First-principles data

We ran r2SCAN on La₄O₁₁Ta₂ (space group P4₂/n) and found that its shear modulus is 41 GPa and its Young's modulus is 110 GPa.
We ran r2SCAN on a RuTeTi(110) slab (space group F4̄3m) and found that its adsorption energy of whole H2 in r2SCAN is -0.32 eV.
We ran r2SCAN+rVV10 on BClH₄Na₂ (space group P3̄m1) and found that its density is 1.67 g/cm³, its energy above competing phases is 29 meV/atom and its cohesive energy is 3.20 eV/atom.
We ran r2SCAN on a Cu₃NaPt₂(101̄0) slab (space group P6/mmm) (remark: on the NaCu side of (10−10), O next to Cu and Na, H to Cu and Pt) and found that its energy of H2O's fragments side by side in r2SCAN is -1.34 eV.